Within r2SCAN, from the elastic constants, AlTi₃N₄ (space group Pm-3m) is found to have a compressional wave speed in the polycrystal of 10.45 km/s, a shear-wave speed in the polycrystal of 6.28 km/s and a Debye temperature (T_D) derived from the elastic tensor of 985 K.
PtGeTe (space group P213) was studied in r2SCAN+rVV10, from the elastic constants, where its compressional wave speed in the polycrystal equals 4.63 km/s, its shear-wave speed in the polycrystal equals 2.68 km/s and its Debye temperature (T_D) derived from the elastic tensor equals 322 K.
Ca₇FeNb₈F₄₈ (space group P-1) was studied in r2SCAN, from the elastic constants, where its compressional wave speed in the polycrystal equals 2.67 km/s, its shear-wave speed in the polycrystal equals 1.96 km/s and its Debye temperature (T_D) derived from the elastic tensor equals 226 K.
Cs₆MgO₄ (space group P6₃mc) was studied in r2SCAN+rVV10, from the elastic constants, where its compressional wave speed in the polycrystal equals 2.56 km/s, its shear-wave speed in the polycrystal equals 1.13 km/s and its Debye temperature (T_D) derived from the elastic tensor equals 123 K.
Within r2SCAN, from the elastic constants, scheelite-type BaWO₄ is found to have a compressional wave speed in the polycrystal of 3.94 km/s, a shear-wave speed in the polycrystal of 2.04 km/s and a Debye temperature (T_D) derived from the elastic tensor of 263 K.
Within r2SCAN, from the elastic constants, arsenopyrite-type FeAsTe is found to have a compressional wave speed in the polycrystal of 5.60 km/s, a shear-wave speed in the polycrystal of 3.53 km/s and a Debye temperature (T_D) derived from the elastic tensor of 440 K.
CuZn₁₅Sn₁₆Sb₃₂ (space group P-4) was studied in r2SCAN, from the elastic constants, where its compressional wave speed in the polycrystal equals 3.77 km/s, its shear-wave speed in the polycrystal equals 2.07 km/s and its Debye temperature (T_D) derived from the elastic tensor equals 216 K.
α-ThC2 (space group C2/c) was studied in r2SCAN, from the elastic constants, where its compressional wave speed in the polycrystal equals 4.62 km/s, its shear-wave speed in the polycrystal equals 2.39 km/s and its Debye temperature (T_D) derived from the elastic tensor equals 308 K.
Zn₄Cr₃Sb(P₂O₇)₄ (space group P1) was studied in r2SCAN+U, from the elastic constants, where its compressional wave speed in the polycrystal equals 5.60 km/s, its shear-wave speed in the polycrystal equals 3.06 km/s and its Debye temperature (T_D) derived from the elastic tensor equals 424 K.
wolframite-type ScNbO₄ was studied in r2SCAN, from the elastic constants, where its compressional wave speed in the polycrystal equals 7.53 km/s, its shear-wave speed in the polycrystal equals 3.79 km/s and its Debye temperature (T_D) derived from the elastic tensor equals 552 K.
Within r2SCAN+rVV10, from the elastic constants, V₃Sb₄ (space group C2/m) is found to have a compressional wave speed in the polycrystal of 4.70 km/s, a shear-wave speed in the polycrystal of 2.81 km/s and a Debye temperature (T_D) derived from the elastic tensor of 333 K.
Nb₂Se (space group P4/nmm) was studied in r2SCAN+rVV10, from the elastic constants, where its compressional wave speed in the polycrystal equals 4.34 km/s, its shear-wave speed in the polycrystal equals 2.47 km/s and its Debye temperature (T_D) derived from the elastic tensor equals 283 K.